[GGA-PBEsol] rhombohedral nickel cobalt oxide NiCoO2(11-20) in R-3m, rhombohedral, t_film = 4.2 Å: DOS within ~0.2 eV of EF = 1.034 states/eV per atom
[GGA-PBEsol] Pd2Au3 in C2/m, (100) surface, 4.0 Å film: workfunction = 5.19 eV
[r2SCAN+D3(BJ)] Sn2SeSTe2, freestanding sheet: workfunction = 5.34 eV
[r²SCAN] hcp ruthenium metal(0001), t_film = 10.6 Å (remark: doubtful: it includes the strain energy of another functional's geometry): surface energy σ = 2.79 J/m^2
[GGA-PBEsol] Sc2Pt in Pnma, (001) surface, 16.5 Å film: DOS within ~0.4 eV of EF = 1.040 states/eV per atom
[LDA] tetragonal tantalum molybdenum nitride TaMoN in P4/nmm, tetragonal, F_N, on 1 of 8 sublattice sites: DOS within ~0.4 eV of EF = 0.350 states/eV per atom
[PET-MAD-S 1.6 (machine-learned potential)] monoclinic SnSi5GeC5 in Pm, monoclinic: incompressibility = 168 GPa
[PBE0@PBE] monoclinic GeSi2N4 in P2_1/m, monoclinic, C_N (site 2 of 4), on 1 of 16 sublattice sites (remark: doubtful): calculated largest gap near EF = 2.785 eV
[r2SCAN+D3(BJ)] monoclinic BiSbBr6 in C2, monoclinic, freestanding sheet, N = 2 layers: electron affinity χ = 4.18 eV
[GGA-PBE] BaReO3 in Pm-3m, Nb substituting for Re, 25% Nb: cell length a = 4.068 Å, mean dopant-site bond length (CN = 6) = 2.018 Å, relative change in volume per atom = 1.101 %
[GGA-PBEsol] orthorhombic Rb3Cs3Cl3IBr2 in Cmm2, orthorhombic, Se_Br, on 1 of 6 sublattice sites: total spin moment ms of the cell = 1 μB
[LDA] rock-salt TiN in Fm-3m, Nb substituting for Ti, 12.5% Nb: DOS within ~0.4 eV of EF = 0.410 states/eV per atom
[PBE+D3(BJ)] rhombohedral Mo4Se7S in R3m, rhombohedral: volume per atom = 19.3 Å³ per atom
[PET-MAD-S 1.6+D3(BJ) (machine-learned potential)] HfTiSiGeTe8, sheet: mixing enthalpy ΔH_mix with respect to HfTiGe2Te8 and HfTiSi2Te8 in the same 2D structure = 2.115 meV atom⁻¹
[MACE-MPA-0+D3(BJ) (machine-learned potential)] rhombohedral beryllium tin arsenide BeSnAs2 in R3m, rhombohedral: lowest Γ-point phonon frequency excluding acoustic modes (imaginary reported as negative) = 66.17 cm-1
[GGA-PBEsol] monoclinic intermetallic HfTi3AuZn in Cm, monoclinic: DOS within ~0.4 eV of EF = 0.741 states/eV per atom, E_mix (ref. Hf4AuZn and Ti4AuZn, both C2/m) = 16.48 meV atom⁻¹
[GGA-PBE] hexagonal boron nitride in P-6m2, hexagonal, freestanding sheet, N = 2 layers: orientationally averaged effective hole mass (harmonic average) = 1.132 m0
[LDA] niobium mononitride, (11-20)-oriented slab, approx. thickness 9 Å, In instead of the outermost Nb: workfunction = 4.20 eV
[GGA-PBEsol] FeCo in Pm-3m (remark: doubtful): DOS within ~0.4 eV of EF = 0.740 states/eV per atom, spin polarisation of the electronic states near the Fermi level = -56.41 %
[GGA-PBEsol] In2GeSiO7 in Cm: volume per atom = 12.5 Å³ per atom
[revPBE+D3(BJ)] BiSbTe3, sheet: calculated largest gap near EF = 0.866 eV, calculated highest occupied to lowest unoccupied eigenvalue gap = 0.866 eV
[GGA-PBE] rock salt calcia(110), t_film = 10.2 Å: ionisation energy = 3.66 eV
[LDA] trigonal InBP2(11-20) in P3m1, trigonal, t_film = 5.5 Å (remark: doubtful): workfunction = 5.19 eV
[PBE+SOC] orthorhombic intermetallic PbSn(100) in Pmma, orthorhombic, t_film = 9.5 Å: DOS within ~0.2 eV of EF = 0.549 states/eV per atom